Calculated properties

## additional Br atom in a-TiSi, in one cell, at the highest saddle of the easiest endless path, with nearby atoms Ti 2.42, Ti 2.52, Ti 2.55, Si 2.56, Ti 2.56, Si 2.77, Ti 2.77 Å away, without zero-point energy
r2SCAN results
remark: not checked against measurements; a site's energy may be too low, if the glass itself settled; a most stable site has a host atom moved to another place, and a lower one may have been missed; an unconverged hop may be higher; the chain of hops may not join up in DFT; for H in metallic glasses such barriers are mostly above the measured ones; a learned potential made the glass
activation energy for diffusion: 2.73 eV

## additional Ar atom in a-Ta4N5, in one cell, at the highest saddle of the easiest endless path, with nearby atoms Ta 2.41, N 2.42, N 2.46, N 2.46, Ta 2.47, N 2.49, N 2.60, N 2.65, Ta 2.79, Ta 2.85, Ta 2.88, Ta 3.06 Å away, without zero-point energy
RPBE on rescaled r2SCAN geometries results
remark: not checked against measurements; a cell of the glass isn't fully settled; the settled glass's own saddles weren't calculated, which makes the barrier unsure; a most stable site has a host atom moved to another place, and a lower one may have been missed; for H in metallic glasses such barriers are mostly above the measured ones; a learned potential made the glass
activation energy for diffusion: 6.19 eV